| Formula | Space group | Case | Method | Remark | Result |
|---|---|---|---|---|---|
| Al$_{3}$Ga$_{2}$InAs$_{6}$ | P3m1, trigonal | - | DFT (r2SCAN) | - | min. optical phonon freq. at Γ (imag. as negative) 36.93 cm⁻¹; κ$_{l}$,avg (300 K) 25.62 W m⁻¹ K⁻¹; κ$_{L}$ perpendicular to c at room temperature 30.91 W m⁻¹ K⁻¹; average lattice thermal conductivity of the isotopically pure crystal at room temperature 25.92 W m⁻¹ K⁻¹ |
| L12 GaFe$_{3}$ | - | -2% biaxial strain in the (001) plane | vdW-DF2 | without LO-TO splitting | highest optical phonon frequency at Γ 269 cm⁻¹ |